First-principles data

With ωB97X-D3(BJ), we obtain for gaseous TaCl4(OAc)⁺ (doublet, cation of: (acetato)tetrachlorotantalum) a smallest Cl–Ta–O valence angle of 84 °, a largest ∠Cl–Ta–O of 154 ° and an angle subtended at Ta by two O atoms of 62 °.